Calculations on a slab model of the orthorhombic Pca21 Hf₀.₅Zr₀.₅O₂ (011) surface (free-standing, 4 cation layers) (clean slab, c as the polar axis, Hf layers alternating with Zr layers) with one-shot HSE06 on r²SCAN+rVV10 orbitals and geometries (remark: this method missed its lab check; it may have no barrier to the lower form; only metastable; the k-mesh can miss a band edge) yield an ionisation potential from the bulk valence band maximum at the positively polarised face of 7.02 eV and a depth of the bulk valence band maximum below the vacuum level of the negative polar face of 7.52 eV.
With B2GP-PLYP-D3(BJ)//ωB97X-D3(BJ), we obtain for the unimolecular gas-phase decomposition of SeBr(NH₂) to SeBr + NH₂ (remark: not checked against measurements) a 0 K bond dissociation energy of 2.48 eV.